First-principles data

Ti<sub>6</sub>VRh<sub>5</sub> (space group Cmmm, #65) by r²SCAN => formation energy -0.74 eV per atom
CoNi2Cu (space group R-3m) by PET-OMat-S (machine-learned potential) => formation energy 0.01 eV per atom
Ca4YIn5 (space group P4/mmm) by SevenNet-l3i5 (machine-learned potential) => formation energy -0.49 eV per atom
BaAs<sub>2</sub>P (space group C2/m, #12) by SOGGA11 => formation energy -0.60 eV per atom
K<sub>3</sub>NaAu<sub>2</sub>Bi<sub>2</sub> (space group Pm, #6) by r²SCAN => formation energy -0.49 eV per atom
CaPdAuAg (space group I-4m2, #119) by GGA-PBEsol => formation energy -0.46 eV per atom
La<sub>2</sub>Y<sub>4</sub>Sn<sub>3</sub>N<sub>2</sub> (space group I-4m2, #119) by SCAN (remark: doubtful: it includes the strain energy of another functional's geometry) => formation energy -1.18 eV per atom
Ba<sub>4</sub>IrRh<sub>3</sub>Sb<sub>4</sub>F<sub>4</sub> (space group I-42m, #121) by r²SCAN => formation energy -2.06 eV per atom
Mg<sub>2</sub>HgSe<sub>3</sub> (space group Cc, #9) by r²SCAN => formation energy -1.05 eV per atom
Zn<sub>2</sub>CdHg<sub>2</sub>Se<sub>2</sub>Te<sub>3</sub> (space group P1, #1) by GGA-PBEsol => formation energy -0.32 eV per atom
RuAsSe (space group P2<sub>1</sub>, #4) by PET-OMat-S (machine-learned potential) => formation energy -0.41 eV per atom
Ba2Mg2Ga (space group C2/c) by HSE (remark: doubtful: it includes the strain energy of another functional's geometry) => formation energy -0.20 eV per atom
TaW<sub>2</sub>SnS<sub>8</sub> (space group Cm, #8) by DFT-LDA (remark: doubtful: it includes the strain energy of another functional's geometry) => formation energy -0.84 eV per atom
Ag<sub>2</sub>GaBS<sub>4</sub> (space group I-4, #82) by PET-MAD-S 1.6 (machine-learned potential) => formation energy -0.51 eV per atom
MgPb<sub>2</sub>I<sub>6</sub> (space group C2/m, #12) by MACE-MPA-0+D3(BJ) (machine-learned potential) => formation energy -1.09 eV per atom
ScHfTe4 (space group P2/m) by rMS-RPBEl (remark: doubtful: it includes the strain energy of another functional's geometry) => formation energy -0.89 eV per atom